Calculated properties

Cs2KAgF6 (Fm-3m) by r2SCAN meta-GGA -> bulk modulus B0 37 GPa
Eu3Be3AsP2 (P-62m) by r²SCAN+rVV10 -> bulk modulus B0 76 GPa
LuHfIrZn (P4/nmm) by r2SCAN meta-GGA -> bulk modulus B0 129 GPa
LiZnSbO4 (Imma) by r²SCAN+rVV10 -> bulk modulus B0 133 GPa
Sr3C6Se2Cl2 (P-3m1) by r²SCAN+rVV10 -> bulk modulus B0 55 GPa
YNi3Zn2 (P6/mmm), without spin polarization by r2SCAN meta-GGA -> bulk modulus B0 135 GPa
AlTaO4 (I4_1md) by r2SCAN meta-GGA -> bulk modulus B0 238 GPa
Pa3Ge (Pm-3m) by r2SCAN meta-GGA -> bulk modulus B0 114 GPa